Computed values

crystal	case	method	remark	attacked-As Bader charge [e]	Bader effective charge of the departing As atom [e]	Bader charge of the oxygen from the molecule [e]	Bader charge of the transferred hydrogen [e]
amorphous As2Se3 network	reaction As-As + H2O → As-OH + H-As of one molecule with one As-As bond, at one 2.57 Å bond picked for a low transition state and for a low product, with the attacked As bonded to 2 Se and 1 As, and the leaving As to 2 Se and 1 As at angles of 97° and 98° to the bond, in the product	r2SCAN+rVV10	a learned potential made the glass	0.94	0.59	-1.21	-0.22